{"formula": "chlorinated monoclinic HfO2(-111), with 2.3 terminal Cl and 6.9 bridging Cl per nm²", "case": "reaction Cl* + MoO2Cl2 → MoO2Cl3* (bound by one of its O in the place of that Cl), 1.31 nm² cell", "xc": "ωB97M-V//r2SCAN+rVV10", "remark": "r2SCAN+rVV10 missed its lab check on barriers; includes the strain of a crowded layer", "activation energy E_a referenced to the adsorbed state [eV]": 0.65, "ΔE_TS (vs. separated reactants) [eV]": 0.13}